{"compound": "Si58C19H16O7 glass (2.457 g/cc)", "method": "r2SCAN+rVV10", "remark": "a learned potential made the glass", "p [GPa]": -0.74}